Calculated properties

## bare m-HfO2(-111) surface, etch step *HfBr + HBr(g) → *HfBr-Br + H (on 1 O) (HBr splitting its H-Br bond; once the site has reacted with 1 HBr), 1.31 nm^2 surface supercell
r2SCAN+rVV10 results
remark: not checked against measurements
adsorption energy before reaction (negative if bound): -0.78 eV

## InN (indium nitride) (P63mc), Sb_N at the (0001) I1 stacking fault, in the q = 0 charge state
PBEsol on r2SCAN geometries results
remark: not checked against measurements
segregation energy (on the site nearest the fault plane, negative if bound): -0.095 eV

## gaseous SiH(OEt)3, name: triethoxysilane
binary-encounter-Bethe (BEB) theory on Hartree-Fock orbitals with an ωB97M-V threshold results
remark: not checked against measurements
total electron-impact ionization cross section at 12 eV: 0.318 Å²
total electron-impact ionization cross section at 15 eV: 1.72 Å²
total electron-impact ionization cross section at 20 eV: 6.23 Å²
total electron-impact ionization cross section at 30 eV: 13.8 Å²
total electron-impact ionization cross section at 50 eV: 20.8 Å²
total electron-impact ionization cross section at 70 eV: 22.7 Å²

## thermal ALD of RhAl on Al/Rh-terminated RhAl(110) from Rh(acac)(CO)2, then AlH3(N(CH3)3), doses: 10 Pa for 2 s then 100 Pa for 10 s, with 5 s purges, acac: acetylacetonate
a mean-field microkinetic model on r2SCAN+rVV10//rev-vdW-DF2 (worse than guessing on published processes) results
remark: this model missed its lab check; the model has no sink for the precursor's carbon, so any that stays limits growth; saturation is unsure, as dense layers rebuild the surface; the cycles deposit an excess of the co-reactant's metal, with solid Al2O3 favoured; the co-reactant alone keeps depositing its own metal
net Al growth per cycle (200 °C): 52 atoms/nm²
net Rh growth per cycle (200 °C): 0.0088 atoms/nm²
net Al growth per cycle (300 °C): 11000 atoms/nm²
net Rh growth per cycle (300 °C): 0.040 atoms/nm²

## isolated system of one neutral potassium atom and one neutral tin atom, lowest state identified, atoms colliding head-on, vs. initial relative kinetic energy
scalar-relativistic PBE0 results
remark: not checked against measurements
distance of closest approach (at 1000 eV): 0.598 Å
distance of closest approach (at 3000 eV): 0.4049 Å

## AlN(0001) surface with 3/4 of the topmost Al atoms terminated by NH2 and the remaining 1/4 by NH3, reacted CF2 (turned into CHF2 (with H from the slab, on N)), adsorption density 1.00 nm⁻²
r2SCAN on r2SCAN+rVV10 geometries results
remark: the slab has an unscreened polarization field; other products may be lower
shift of the vacuum level by the adsorbate (relative to the adsorbate-free surface): 0.70 eV

## the gas-phase abstraction TaF5 + H → TaF4 + HF
transition-state theory with Eckart tunneling on PW6B95-D3(BJ)//ωB97X-D3(BJ) results
remark: not checked against measurements; strong spin-orbit coupling is left out
log10 of the rate constant in cm³ molecule⁻¹ s⁻¹ (100 °C, high-pressure limit): -20.0
log10 of the rate constant in cm³ molecule⁻¹ s⁻¹ (200 °C, high-pressure limit): -18.0
log10 of the rate constant in cm³ molecule⁻¹ s⁻¹ (300 °C, high-pressure limit): -16.7
log10 of the rate constant in cm³ molecule⁻¹ s⁻¹ (400 °C, high-pressure limit): -15.7

## clean (110) surface of GaAs, reaction Bi (adatom) + As (top layer) → Bi (top layer) + As (adatom) (an adatom's exchange into the top layer), periodic surface cell, 1.35 nm²
transition-state theory on HSE06-D3(BJ)//r2SCAN+rVV10 results
remark: not checked against measurements; a lower path may exist
log10 of the rate constant of crossing the barrier in s⁻¹ (400 °C): 0.6
log10 of the rate constant of crossing the barrier in s⁻¹ (550 °C): 2.8
log10 of the rate constant of crossing the barrier in s⁻¹ (700 °C): 4.3